Simulation summary

Within B3LYP-D4/C-PCM with no outer waters, [Hf(C3H2O4)2(H2O)3](aq) (distorted pentagonal bipyramidal, singlet, ligand bound by 4 carboxyl O; ligand, in any protonation state: malonate) is found to have a shortest hafnium–carboxyl oxygen bond length of 2.064 Å, a longest Hf–O(carboxyl) bond length of 2.131 Å, a min. Hf–water bond length of 2.247 Å and a greatest hafnium–oxygen bond length to an aqua ligand of 2.267 Å.